DFT results

Q: What does r²SCAN give for a Ga atom (bonded to 5 O at 1.90 to 1.99 Å) (the higher in coupling of 2 such) in gallium zinc oxide (amorphous, 5 Ga per 1 Zn) (pristine structure from quench run 2) (remark: such values missed their lab check; a learned potential made the glass)?
A: The ⁷¹Ga QCC (C_Q) is 13.3 MHz and the EFG asymmetry parameter η is 0.43.

Task: estimate the r2SCAN with semicore states result for a Ga atom (bonded to 4 O at 1.82 to 1.87 Å) (the 3rd highest in coupling of 3 such) in amorphous form of Ga₂O₃ (pristine structure from quench run 2) (remark: such values missed their lab check; a learned potential made the glass).
Answer: ⁷¹Ga QCC (C_Q) -17.6 MHz

Q: What does r²SCAN give for a Ga atom (bonded to 4 O; 3.86 Å from the defect) at an O vacancy (charge 0; the missing O was bonded to 2 Ga and 1 Zn; nearest metals Ga at 1.5 Å, Ga at 1.6 Å, Zn at 1.9 Å, Zn at 3.1 Å and Ga at 3.7 Å) in InGaZnO₄ (amorphous, low density, 5.24 g/cm³) (remark: such values missed their lab check; a learned potential made the glass)?
A: The ⁷¹Ga QCC (C_Q) is 21.9 MHz and the EFG asymmetry parameter η is 0.42.

Task: estimate the r²SCAN result for a Ga atom (bonded to 4 O at 1.80 to 1.91 Å) in In-Ga-Zn oxide (amorphous, 3:2:1 metal atomic ratio) (pristine structure from quench run 2) (remark: such values missed their lab check; a learned potential made the glass).
Answer: ⁷¹Ga QCC (C_Q) -20.9 MHz and EFG asymmetry parameter η 0.35

Task: estimate the LAK on r2SCAN geometries result for a Ga atom (bonded to 4 O; 3.10 Å from the defect) at interstitial H (charge +1; as a hydroxyl; nearest metals Zn at 2.5 Å, Zn at 2.5 Å, In at 2.6 Å, Zn at 2.7 Å and In at 2.7 Å) in In-Ga-Zn oxide (amorphous, 1:1:4 metal atomic ratio) (remark: such values missed their lab check; a learned potential made the glass; includes a lasting rearrangement of the glass).
Answer: ⁷¹Ga QCC (C_Q) 9.7 MHz

Task: estimate the HSE06 on r2SCAN geometries result for a Ga atom (bonded to 4 O; 3.09 Å from the defect) at an O vacancy (charge 0; the missing O was bonded to 2 Ga and 1 Zn; nearest metals Ga at 1.3 Å, Ga at 1.7 Å, Zn at 2.3 Å, Ga at 3.1 Å and Zn at 3.1 Å) in In-Ga-Zn oxide (amorphous, 1:3:6 metal atomic ratio) (remark: such values missed their lab check; a learned potential made the glass).
Answer: ⁷¹Ga QCC (C_Q) -15.4 MHz

Task: estimate the r2SCAN with semicore states result for a Ga atom (bonded to 5 O at 1.85 to 2.31 Å) in amorphous In-Ga-Zn oxide (In:Ga:Zn = 4:2:3) (defect-free, quenched sample 6) (remark: such values missed their lab check; a learned potential made the glass).
Answer: ⁷¹Ga QCC (C_Q) 18.5 MHz

Q: What does LAK on r2SCAN geometries give for a Ga atom (bonded to 5 O; 3.72 Å from the defect) at interstitial H (charge -1; as a hydroxyl; nearest metals Ga at 2.4 Å, Ga at 2.7 Å, In at 2.7 Å, Ga at 2.9 Å and Ga at 3.6 Å) in indium gallium oxide (amorphous, 1 In per 5 Ga) (remark: such values missed their lab check; a learned potential made the glass; metals trap two of the electrons, and in HSE06 such forms are almost never as stable as charge +1; includes a lasting rearrangement of the glass)?
A: The ⁷¹Ga QCC (C_Q) is 20.9 MHz.